DFT results

reactant complex of the gas-phase oxidative addition Rh(C2H4)(acac) + CH4 → RhH(C2H4)(acac)(CH3), singlet; acac: acetylacetonate by PW6B95-D3(BJ)//ωB97X-D3(BJ) (remark: not checked against measurements) → ΔH(298 K) relative to separated reactants -46.7 kJ mol⁻¹
ordered In<sub>0.5</sub>Ga<sub>0.5</sub>As, primary knock-on arsenic atom, zinc blende with CuAu ordering, recoil atom bonded to 2 Ga and 2 In, 144-atom cell, T = 0 K, recoil about 3° off [-1-1-1], 2° away from the closest nearest-neighbour bond direction, passing 0.1 Å from the In atom 2.6 Å ahead, one MD trajectory, recoil energy 11.9 eV by RPBE on r2SCAN geometries (remark: not checked against measurements) → trajectory's peak potential energy above that of the defect-free crystal 8.69 eV
initially bare (100) surface of ZrN after replacing 7.2 N per nm² with 2 O each, reaction N(surface) + O2(g) → 2 O(surface) + 1/2 N2(g), surface area of 0.84 nm² per cell by rev-vdW-DF2//r2SCAN+rVV10 (remark: not checked against measurements; a rebuilt layer, which a real surface needn't reach) → avg. reaction energy, zero to current coverage -6.73 eV
the reaction TiCpCl3* → TiCpCl2* + Cl* on Si-terminated C54-TiSi2(111) precovered with 13.9 H per nm², 1.36 nm² cell by optB88-vdW//rev-vdW-DF2 (remark: the same calculation in rev-vdW-DF2 missed its lab check on clean surfaces' barriers; the surface itself rearranges; may include a further rebuilding of the surface) → forward activation barrier from the adsorbed reactant 0.87 eV, E<sub>TS</sub> − E(gas-phase reactant) 0.14 eV